First-principles data

MoWSeSTe2 (space group P3m1, No. 156) (1/1 superlattice) was studied in GGA-PBE, where its calculated band gap equals 0.53 eV.

PdRu (space group P-3m1, No. 164) (3/3 superlattice) was studied in GGA-PBE, where its resistivity times mean free path, ρλ (along c) equals 11.59 10⁻¹⁶ Ω m².

A nanosheet of GaInSe2 (180°-twisted bilayer with Se in the hollow position) was studied in PBE+D3(BJ) (remark: doubtful), where its electron affinity equals 4.34 eV.

SnZn2Ru4Ge (space group P4/mmm, No. 123) (2/2 superlattice) was studied in r²SCAN, where its volume equals 14.2 Å³/atom.

ZnBi2 (space group I4/mmm, No. 139) was studied in GGA-PBEsol, where its volume equals 25.6 Å³/atom.

Within DFT-LDA, Li2Mg2BiAs (space group Pmm2) (3 + 3 superlattice) (remark: doubtful: it includes the strain energy of another functional's geometry) is found to have an energy of formation of -0.55 eV/atom.

Within PET-MAD-S 1.6 (machine-learned potential), Zn4S2SeTe (space group Pm) is found to have a volume of 22.5 Å³/atom.

face-centered cubic cobalt metal was studied in GGA-PBEsol, where its net moment equals 1.66 μB/atom. In the lab, Co (Fm-3m) shows a saturation moment per atom of 1.75 μB (fcc).